First-principles data

Formula; Symmetry; Functional; Colour CIELAB (L*); Colour CIELAB (a*); Colour CIELAB (b*); Colour CIELAB (C*)
pentamagnesium digallide; C2/c; r²SCAN; 89; -2; -1; 2
IrNi₃Hf₂Si₄; P4̄m2; r²SCAN; 75; -1; -1; 1
Al₄RuY₂Ge₂; I4/mmm; r²SCAN; 71; 2; 1; 3
InCo₄Yb₇Ge₁₂; P4/m; r²SCAN; 73; 0.00; -2; 2
Ca4SbTe3; Pm-3m; r2SCAN+rVV10; 47; -1; -14; 14
PdNb4Se8; P63/mmc; r²SCAN; 67; -3; -6; 7
CrV₆Ge; Amm2; r²SCAN; 79; 2; 2; 3
L12 Pd₃Cr; -; r²SCAN; 80; 9; 0.00; 9
Ga₂Sc₂Y; P4/mbm; r²SCAN; 76; 4; 5; 6
InY₄Si₃; Pmm2; r²SCAN; 71; 0.00; 0.00; 0.00
CaLa2InC; P4/mmm; r²SCAN; 74; -5; 1; 5
ScAmSb; P4/nmm; r2SCAN+rVV10; 63; 4; -4; 6
double perovskite ReLuBa₂O₆; -; r²SCAN; 39; -4; -11; 12
SrP₂; P2₁/m; r²SCAN; 57; 3; -4; 5
BiSn₃Pt₄Sr₂; P4̄m2; r²SCAN; 81; -1; 13; 13
Ga₂Au; Fm3̄m; r²SCAN; 82; 0.00; -11; 11
Ti4ZnAlN2; P-6m2; r²SCAN; 75; -1; -2; 2
SnGaTi₄C₂; P6̄m2; r²SCAN; 76; 1; 6; 6
ordered Hf₀.₂₅Zr₀.₇₅Ru; Pmmm; r²SCAN; 76; 2; 2; 3
TaMnFeGa; F-43m; r²SCAN; 75; 2; -2; 2
InAg₄Cu; P4/mmm; r²SCAN; 89; -2; 2; 2
InAu₅Y₄; P4/mmm; r²SCAN; 79; -2; 12; 12
ScY₃P₄; P2/c; r²SCAN; 67; 0.00; 1; 1
Au₇Pd₅Ba; Imm2; r²SCAN; 77; 2; 4; 5
Ir₂Mg₃Sr₂; C2/m; r²SCAN; 78; 2; 4; 5
Ru₂VSc; P4/mmm; r²SCAN; 83; -1; -1; 2
Ga₄Rh₂RuCa; R3̄m; r²SCAN; 78; -5; 6; 8
In₇Ir₄Ca₃; C2/m; r²SCAN; 81; 0.00; 1; 1
PtMgP; Pmc2₁; r²SCAN; 72; 1; 1; 1
LaPdSn2; Cmcm; r²SCAN; 75; 2; 1; 2
Sn₂AuMgBa; I4̄m2; r²SCAN; 75; -3; -1; 3
ScBC; Immm; r²SCAN; 78; 1; 1; 2